According to r2SCAN, tetragonal MgRuAl (I4mm) has a g(EF) of 0.36 per eV per atom.
According to r2SCAN, Y2Si2O7 (Pnma) has a r2SCAN gap without SOC of 5.95 eV.
According to r2SCAN, rhombohedral BaRhAg₂In₄ (R3̄m) has a number of electrons in occupied 5s states per In atom of 1.3, a normalized first moment of the occupied In 5s projected density of states about EF of -5.61 eV, a number of electrons in occupied 5p states per In atom of 2.3 and a normalized first moment of the occupied In 5p projected density of states about EF of -2.94 eV.
At the r2SCAN+rVV10 level, rhombohedral Li₂Cd(CO₃)₂ (R3̄) shows a ⟨q_Bader⟩(Li) of 0.91 e, a ⟨q_Bader⟩(Cd) of 1.42 e, a ⟨q_Bader⟩(C) of 2.36 e and a ⟨q_Bader⟩(O) of -1.33 e.